Calculated properties

Task: estimate the DFT-r2SCAN result for Mo$_4$Co$_3$Pt$_3$ (P3m1) (constrained to the Mo$_4$Co$_3$Ni$_3$ lattice).
Answer: total magnetic moment per atom 0.52 μ_B/atom

Task: estimate the DFT (LDA) result for LuNi$_5$ (P6/mmm) (+3% uniaxial strain parallel to [0001]).
Answer: total magnetic moment per atom 0.16 μ_B/atom